Computed values

Crystal	Symmetry	Case	Method	Remark	Lowest optical phonon at the zone centre (negative if imaginary) [cm⁻¹]
PtS2Se2Ti	P-3m1	P = 6 GPa	rVV10	-	52.49
Al2LaZn3	P6/mmm	-	PET-OMat-S (machine-learned potential)	-	63.08
Bi2Cu2O2SSe	P4mm	-2.4% strain applied along the [001] axis	rVV10	-	40.52
NbPd2	Immm	-3% biaxial strain in the (100) plane	PET-OMat-S (machine-learned potential)	-	139.3
MoSeTe3Zr	P3m1	-	rVV10	-	19.30
CsO4Rb2Tc	I-4	-	MACE-MPA-0 (machine-learned potential)	-	47.95
Ag2CaCl6Sn	R3	-	HSE06	-	27.52
strontium aluminum tantalate	I4/m	fixed Sr2AlBiO6 cell	r2SCAN	doubtful	45.06
Cd3MgSTe3	Pm	-	r2SCAN	-	28.88
TaNiCo4	F-43m	-	PBEsol	-	86.12
HgWO4	I41/a	-	r2SCAN	-	69.72
HgLi2SeSnTe3	Cm	+2.4% uniaxial deformation along [010], cell otherwise fixed	HSE06	-	36.43
AlInN4Sc2	R-3m	-	PET-OMat-S+D3(BJ) (machine-learned potential)	-	117.3
Hf2PdW	P4/mmm	-	HSE06	-	87.92
AlHfO6Ta	P4_2nm	-	MACE-MPA-0+D3(BJ) (machine-learned potential)	-	63.06
BeKSb	P6_3/mmc	-	PET-OMAD-S+D3(BJ) (machine-learned potential)	-	55.52